Simulation summary

Calculations on the decomposition of surface-bound (CH3)3CNH2 to surface-bound (CH3)3CNH and H on Mo(110) with 10.7 coadsorbed O atoms per nm² (surface cell area 1.12 nm²) with RPBE//rev-vdW-DF2 (remark: the layer has a lower arrangement that the search missed; the barrier may be too high, as the path starts above the reactants' lowest state; the layer rearranges into a higher form than its reference, and a lower one may exist; any barrier to entering the layer is left out) yield an apparent activation barrier, referenced to the gas-phase reactant of 1.39 eV.
Calculations on the reaction Ni(acac)2* → Ni(acac)* + acac* on Al/Ni-terminated NiAl(110) precovered with 7.3 CH3 per nm² (1.64 nm² cell, acac: acetylacetonate) with RPBE//rev-vdW-DF2 (remark: the layer rearranges into a higher form than its reference, and a lower one may exist; getting through the layer probably has a higher barrier; DFT didn't follow the whole path) yield an apparent activation barrier, referenced to the gas-phase reactant of 2.52 eV.
With optB88-vdW//rev-vdW-DF2, we obtain for the decomposition of surface-bound IrCl(CO)3 to surface-bound Ir(CO)3 and Cl on Ir(111) with 15.5 coadsorbed Zn atoms per nm² (surface cell area 1.03 nm²) (remark: the same calculation in rev-vdW-DF2 missed its lab check on clean surfaces' barriers; DFT didn't follow the whole path) an apparent activation barrier, referenced to the gas-phase reactant of -1.26 eV.
Calculations on H transfer from adsorbed CH3OH to the surface, leaving adsorbed CH3O, on Rh(111) already bearing 1.9 MeCp ligands per square nanometer (surface cell area 1.57 nm²) with r²SCAN+rVV10//rev-vdW-DF2 (remark: the same calculation in rev-vdW-DF2 missed its lab check on clean surfaces' barriers; any barrier to entering the layer is left out; the slab's lower magnetic state isn't used) yield an apparent activation barrier, referenced to the gas-phase reactant of -0.03 eV.